Simulation summary

[r2SCAN] monoclinic Ho2IrCu [P2_1/m]: intraband plasma energy at the r2SCAN level = 3.85 eV, ρ(300 K) for 8 nm × 8 nm wire from r2SCAN = 40.7 μΩ·cm, electron-phonon resistivity at 77 K in the Ziman approximation = 7.68 μΩ·cm, r2SCAN Drude scattering time τ at 300 K = 9.0 fs, r2SCAN relative temperature coefficient of the electron-phonon resistivity, d(ln ρ)/dT, at 300 K = 0.344 % per K, r2SCAN electrical resistivity anisotropy ratio (max/min) = 1.88
[the bands' velocities (r2SCAN, with PBEsol's spin-orbit correction)] B2 IrAl [Pm-3m]: intraband plasma energy at the r2SCAN level = 3.97 eV
[r2SCAN] Pt2HgPo3 [P-3m1]: intraband plasma energy at the r2SCAN level = 2.44 eV, ρ(300 K) for 8 nm × 8 nm wire from r2SCAN = 125.3 μΩ·cm, ρ_ph(77 K) from Ziman's formula with r2SCAN = 15.59 μΩ·cm, r2SCAN Drude scattering time τ at 300 K = 12.0 fs, r2SCAN relative temperature coefficient of the electron-phonon resistivity, d(ln ρ)/dT, at 300 K = 0.340 % per K, resistivity anisotropy ρ_max/ρ_min = 1.01
[r2SCAN] hexagonal Sm2PdP2 [P6_3/mmc]: intraband plasma energy at the r2SCAN level = 2.53 eV, ρ(300 K) for 8 nm × 8 nm wire from r2SCAN = 64.0 μΩ·cm, electron-phonon resistivity at 77 K in the Ziman approximation = 9.60 μΩ·cm, r2SCAN Drude scattering time τ at 300 K = 13.0 fs, r2SCAN relative temperature coefficient of the electron-phonon resistivity, d(ln ρ)/dT, at 300 K = 0.364 % per K, r2SCAN electrical resistivity anisotropy ratio (max/min) = 6.78